DFT results

cubic BaCaMgMoO6 (#216); LDA; average electron effective mass 0.97 m₀
Mg3HgSe4 (P-43m); WC; average electron effective mass 0.14 m₀
monoclinic In4AlP2Sb3 (#5); PBEsol+D3 (remark: doubtful: the gap is so narrow that the bands may be inverted); average electron effective mass 0.03 m₀
Ga2AlInTeSeS2 (Cm); rev-vdW-DF2; average electron effective mass 0.15 m₀
monoclinic bismuth selenide iodide (#11); HSE12; average electron effective mass 0.26 m₀
monoclinic Cs2SnZn2Te4 (#12); LDA (remark: doubtful); average electron effective mass 0.37 m₀
trigonal CsLiTeCl6 (#149); BLYP+D3(BJ); average electron effective mass 2.29 m₀
monoclinic Au4In4Te7Se (#8); GGA-PBEsol; average electron effective mass 0.25 m₀
rhombohedral Rh4As4TeSe3 (#146); r²SCAN; average electron effective mass 0.46 m₀
monoclinic HfPtS4 (#12); r2SCAN+D3(BJ); average electron effective mass 0.63 m₀
monoclinic Cd4HgSeTe4 (#8); r2SCAN+SOC; average electron effective mass 0.05 m₀
monoclinic ZrSn2S5Se (#8), nanosheet, 2-layer slab; LDA; average electron effective mass 0.88 m₀
monoclinic Rb2CaZn2Se4 (#12); BEEF-vdW; average electron effective mass 0.23 m₀
Al4SnGeTe2 (I-4); HSE; average electron effective mass 0.20 m₀
rhombohedral Ga4AlP5 (#160); AM05; average electron effective mass 0.35 m₀
Li3AlGa2S6 (Cm); LDA (remark: doubtful); average electron effective mass 0.37 m₀